DFT results

Within PBEsol on HSE06 geometries, interstitial O (charge 0; 0.1 Å into the Si from the interface; nearest its centre are O at 0.0 Å, Si at 1.6 Å and Si at 1.6 Å) in a stack of SiO2 on Si(001) under 1.5% biaxial compression (remark: atoms' shifts narrowly missed their lab check; one small model of the interface) is found to have an initial-state ΔBE(Si 2p) due to the defect (single atom, lower ΔBE of 2 site types 3.3 Å from defect center) of -0.17 eV, an initial-state Si 2p core-level shift (CLS) in binding energy due to the defect for a single atom at 3.3 Å from its centre (higher in value of 2 inequivalent sites there) of -0.06 eV, a defect-induced ΔEB(O 1s) (initial state, averaged over 2 atoms 3.5 Å from the defect center) of -0.07 eV, a Si 2p ΔBE due to the defect (initial state, single atom, r = 3.7 Å from the defect centre) of 0.12 eV, a defect-induced ΔEB(O 1s) (initial state, averaged over 2 atoms 3.9 Å from the defect center) of 0.01 eV and a Si 2p ΔBE due to the defect (initial state, single atom, r = 3.9 Å from the defect centre) of 0.04 eV.